Simulation summary

Mn$_5$Li$_2$F$_{12}$ in #14 by r2SCAN+U → largest atomic moment 4.27 μB, magnetisation 0.00 T, lead of parallel spins over the best other order -16 meV per magnetic atom
Sr6Cd2O in P21/c by r2SCAN+rVV10 (remark: the magnetic order is undecided) → largest atomic moment 0.07 μB, magnetisation 0.00 T, size of the spin polarisation at Fermi level 1 %
GdMgNi4 in F-43m by DFT (r2SCAN) → largest atomic moment 7.10 μB, magnetisation 0.88 T, size of the spin polarisation at Fermi level 53 %
FeCuO$_3$ in #148 by hybrid DFT (HSE06) → largest atomic moment 3.90 μB, magnetisation 0.72 T, lead of parallel spins over the best other order 40 meV per magnetic atom